First-principles data

When ordered In0.5AlGa0.5PBi (space group #38) is calculated with r2SCAN+D4, the density of states within about 0.4 eV of the Fermi level is 0.066 states/eV per atom.

When Zr2VCr (space group #166) (at the lattice parameters of Zr2VMo) is calculated with GGA-PBEsol, the density of states within about 0.4 eV of the Fermi level is 1.405 states/eV per atom, the spin polarisation near the Fermi level is -30.44 %, the highest zone-centre vibration of the computed cell is 198.3 cm⁻¹ and the largest spin moment on one atom is 2.051 μB.